Computed values

With GGA-PBEsol, we obtain for Si-site Ni in Lu₂Si₂O₇ (lutetium pyrosilicate) in C2/m (substituted fraction x = 1/6) a total spin magnetic moment of the cell of 4 Bohr magnetons and a highest spin magnetic moment among all atomic sites of 1.988 Bohr magnetons.

With rVV10, we obtain for S-site P (2-fold site) in PtGeS₂Se in C2/m (5% P-doped) a total spin magnetic moment of the cell of 1 Bohr magnetons and a highest spin magnetic moment among all atomic sites of 0.410 Bohr magnetons.

With AM05, we obtain for Al-site Cu in Ti₃Al (trititanium aluminide) in P6₃/mmc (substituted fraction x = 1/12) (remark: doubtful: the moment doesn't fit the electron count, so bands are partly filled on this k-mesh) a total spin magnetic moment of the cell of 1.326 Bohr magnetons and a highest spin magnetic moment among all atomic sites of 0.067 Bohr magnetons.

With DFT-LDA, we obtain for Sn-site Cr in cubic tin(II) telluride (substituted fraction x = 1/16) a total spin magnetic moment of the cell of 4 Bohr magnetons and a highest spin magnetic moment among all atomic sites of 4.099 Bohr magnetons.

With r²SCAN+D3(BJ)-ATM, we obtain for Sr-site Y (site 1 of 2) in strontium zirconium ruthenium oxide (Sr₃Zr₂RuO₉) in P4/mmm (substituted fraction x = 1/6) (remark: doubtful) a total spin magnetic moment of the cell of 3.08 Bohr magnetons.

With GGA-PBEsol, we obtain for Cu-site Zr in chalcopyrite copper gallium telluride (substituted fraction x = 1/8) (remark: doubtful: the moment doesn't fit the electron count, so bands are partly filled on this k-mesh) a total spin magnetic moment of the cell of 1.59 Bohr magnetons and a highest spin magnetic moment among all atomic sites of 0.532 Bohr magnetons.

Calculations on Pb-site P (site 1 of 2) in Pb₃O₄ (lead(II,IV) oxide) in Pbam (substituted fraction x = 1/12) with optB88-vdW (remark: doubtful) yield a total spin magnetic moment of the cell of 0.331 Bohr magnetons and a highest spin magnetic moment among all atomic sites of 0.067 Bohr magnetons.

Calculations on Y substituting for Ca in CaCr2O6 in C2/m (1 in 4) with mTASK yield a total spin magnetic moment of the cell of 9 Bohr magnetons and a highest spin magnetic moment among all atomic sites of 1.691 Bohr magnetons.

Calculations on N-site P in CeN (cerium mononitride) in Fm3̄m (25% P-doped) with GGA-PBEsol (remark: doubtful) yield a total spin magnetic moment of the cell of 0.838 Bohr magnetons.

Calculations on Ni-site Cr (site 1 of 2) in Ni₃GeS₄ in I4̄2m (substituted fraction x = 1/12) with r2SCAN meta-GGA (remark: doubtful) yield a total spin magnetic moment of the cell of 0.351 Bohr magnetons.

Calculations on Fe substituting for Ti in Ruddlesden-Popper Sr2TiO4 in I4/mmm (1 in 5) with r2SCAN meta-GGA yield a total spin magnetic moment of the cell of 2 Bohr magnetons and a highest spin magnetic moment among all atomic sites of 1.791 Bohr magnetons.

With TM, we obtain for O-site N (next to 2 Ni and 1 Te) in NiTeO₄ in P2₁/c (substituted fraction x = 1/24) a total spin magnetic moment of the cell of 1 Bohr magnetons and a highest spin magnetic moment among all atomic sites of 1.635 Bohr magnetons.

Calculations on a neutral Br monovacancy (site 2 of 2) in Na₂AgSbBr₆ in R3 (30 atoms per supercell) with AM05 yield a total spin magnetic moment of the cell of 1 Bohr magnetons and a highest spin magnetic moment among all atomic sites of 0.684 Bohr magnetons.

With r2SCAN meta-GGA, we obtain for Bi substituting for S (site 3 of 3) in Y3MnAlS7 in P63 (1 in 14) (remark: not the ground state) a total spin magnetic moment of the cell of 9 Bohr magnetons and a highest spin magnetic moment among all atomic sites of 4.221 Bohr magnetons.

Calculations on Co-site Fe in intermetallic Ru₆CoCuAl₈ in P4/mmm (substituted fraction x = 1/4) with GGA-PBEsol (remark: doubtful) yield a total spin magnetic moment of the cell of 3.571 Bohr magnetons.

With r2SCAN meta-GGA, we obtain for Bi-site Zn in cesium lanthanum bismuth selenide (Cs₂LaBiSe₄) in P2/m (substituted fraction x = 1/4) a total spin magnetic moment of the cell of 0.997 Bohr magnetons and a highest spin magnetic moment among all atomic sites of 0.208 Bohr magnetons.